{"compound": "orthorhombic Bi1 In2 Pd8", "space_group": "Cmmm, orthorhombic", "system": "cadmium-for-indium substitution (CdIn), sublattice concentration 1/6", "method": "r2SCAN", "density of states within about 0.4 eV of the Fermi energy [states/eV per atom]": 0.448}
{"compound": "monoclinic Mo1 Se2 Te2 W1", "space_group": "Cm, monoclinic", "system": "ultrathin sheet, 3L", "method": "HSE06+D3", "remark": "doubtful", "E_vac − E_CBM [eV]": 3.69}
{"compound": "rhombohedral P1 S2 Ti2", "space_group": "R-3m, rhombohedral", "method": "HSE06+D3(BJ)", "density of states within about 0.2 eV of the Fermi energy [states/eV per atom]": 0.385}
{"compound": "GeSiCSn", "space_group": "Pmm2", "system": "(100) surface, 5.4 Å film", "method": "HSE06", "remark": "doubtful: it includes the strain energy of another functional's geometry", "surface energy γ [J m⁻²]": 0.93}
{"compound": "YTe2", "space_group": "P4/nmm", "system": "neutral Te vacancy (5-fold site), 24-atom cell, Y-rich", "method": "PET-OMAD-S (machine-learned potential)", "ΔEf [eV]": 0.98}
{"compound": "tetragonal La2 P2 Y1", "space_group": "P4/mbm, tetragonal", "method": "PET-OMAD-S (machine-learned potential)", "C44 [GPa]": 36.88, "highest Gamma-point phonon wavenumber of the calculated cell [cm-1]": 266.9, "Hill-averaged Poisson ratio": 0.290, "aggregate compressional wave velocity VP [km/s]": 4.531, "transverse wave speed cT in a polycrystalline solid [km/s]": 2.463, "ΘD (elastic) [K]": 281.4}
{"compound": "monoclinic Co8 Ni2 Pt1", "space_group": "C2/m, monoclinic", "method": "MACE-MPA-0 (machine-learned potential)", "average volume per atom [Å^3/atom]": 11.5}
{"compound": "rhombohedral Al1 Ga3 P3 Sb1", "space_group": "R3m, rhombohedral", "system": "(11-20) surface plane, slab thickness = 9.9 Å", "method": "r2SCAN", "IP [eV]": 5.09}
{"compound": "monoclinic Al2 Pd2 Zn3", "space_group": "C2/m, monoclinic", "system": "(100) surface plane, slab thickness = 8.7 Å", "method": "BLYP", "density of states within about 0.2 eV of the Fermi energy [states/eV per atom]": 0.362}
{"compound": "tetragonal ordered In0.2Al0.8N", "space_group": "I-4, tetragonal", "system": "(100) surface plane, slab thickness = 3.5 Å", "method": "LDA", "E_vac − E_CBM [eV]": 5.55}
{"compound": "orthorhombic Hg1 O3 Zn2", "space_group": "Fdd2, orthorhombic", "system": "gallium-for-zinc substitution (GaZn) (site 1 of 3), sublattice concentration 1/8", "method": "r²SCAN+D3(BJ)-ATM", "calculated largest spacing between adjacent energy levels near the Fermi level [eV]": 0.374, "calculated E_gap (HOMO-LUMO) [eV]": 0.000}
{"compound": "monoclinic Cr1 Mo8 W2", "space_group": "C2/m, monoclinic", "method": "MACE-MPA-0 (machine-learned potential)", "average volume per atom [Å^3/atom]": 15.4}
{"compound": "trigonal Al5 In1 Sb6", "space_group": "P3m1, trigonal", "system": "lead-for-indium substitution (PbIn), sublattice concentration 1/4", "method": "r2SCAN", "lattice parameter a [Å]": 4.415, "unit cell dimension c [Å]": 21.75, "mean distance between the dopant and its 4 nearest neighbours [Å]": 2.931, "ΔV/V (per-atom volumes) [%]": 0.742}
{"compound": "monoclinic Nb1 P1", "space_group": "P21/m, monoclinic", "method": "LDA", "density of states within about 0.4 eV of the Fermi energy [states/eV per atom]": 0.524}
{"compound": "hexagonal Ag1 Ca2 Mg3", "space_group": "P63/mmc, hexagonal", "system": "mercury-for-silver substitution (HgAg), sublattice concentration 1/6", "method": "r²SCAN+SOC", "remark": "doubtful: it includes the strain energy of another functional's geometry", "ΔE_sub [eV]": -0.71}
{"compound": "orthorhombic Fe5 Ge1 Ni6", "space_group": "Immm, orthorhombic", "system": "(001) surface plane, slab thickness = 15.7 Å", "method": "PBEsol", "work function Φ [eV]": 4.74}